Computed values

Formula; Space group; Theory; Result
Rb₂Ag₂PaSe₄; No. 12; r2SCAN+rVV10; "electron effective mass for density of states calculations 5.3 m_0; electron effective density of states (Nc) at 300 K 3.1e+20 cm⁻³; energy offset of the next same-spin conduction band 0.11 eV; m*_DOS,h 21 m_0; effective density of states for holes at T = 300 K 2.4e+21 cm⁻³; energy separation to the next valence band of the same spin 0.80 eV"
V₂CoPt; No. 123; r2SCAN with spin–orbit coupling; "MCA constant 0.69 MJ/m³; magnetic anisotropy energy (MAE) 0.22 meV per magnetic atom"